Ni2Te4Br in Cmcm
functional: r2SCAN+rVV10
formation energy: -0.2 eV per atom